With r2SCAN+rVV10, we obtain for the reaction Al(CH3)3(g) → Al(CH3)2* + CH3* (dissociative adsorption; Al(CH3)2 goes to the Ge rest atom and CH3 to the Ge adatom) at an adatom and the nearest rest atom (bare Ge and bare Ge) on 2×2 adatom structure of clean Ge(111) (surface cell area 1.66 nm²) a length of the newly formed Al-Ge bond in the product of 2.47 Å and a length of the newly formed C-Ge bond in the product of 1.98 Å.